| Formula | Symmetry | System | Functional | Density of electronic states g(E) within roughly 0.2 eV on either side of the Fermi level [states/eV per atom] |
|---|---|---|---|---|
| AgTeF6 | Fm-3m | (001)-oriented surface, 8.6 Å slab | r2SCAN meta-GGA | 0.296 |